Computed values

BaAgPTe$_{4}$ in I$\bar{4}$ | BLYP (remark: doubtful: it includes the strain energy of another functional's geometry) | energy of formation: -0.4 eV/atom
KTe$_{3}$ in C2/m | AM05 (remark: doubtful: it includes the strain energy of another functional's geometry) | energy of formation: -0.4 eV/atom
Sr2CaZr3O9 in Pm | r2SCAN | energy of formation: -3.6 eV/atom
ordered Ge$_{0.75}$Sn$_{0.25}$Se$_{0.25}$Te$_{0.75}$ in R3m | r2SCAN | energy of formation: -0.1 eV/atom
BiAuF$_{6}$ in Fm$\bar{3}$m | PBEsol | energy of formation: -1.6 eV/atom
FeCoNi in Amm2 | SevenNet-l3i5 (machine-learned potential) | energy of formation: -0.1 eV/atom
SrEu9Si6 in I4/m | PBE+U | energy of formation: -0.4 eV/atom
C$_{5}$FeTe$_{5}$ in C2/c | r2SCAN+rVV10 | energy of formation: 1.4 eV/atom